W on Ga's site with added H near the interface of amorphous SiO2 on amorphous InGaZnO4 (model 2), within non-crystalline InGaZnO4, 1.8 Å from interface no. 1 by DFT (r2SCAN) (remark: one site in one model; one charge is only metastable; the glass itself may hold the carrier; the passivant doesn't stay bonded at the defect; includes a wider rearrangement of the stack; not checked against measurements) => Et − Ev (+1/0), a-InGaZnO4 2.44 eV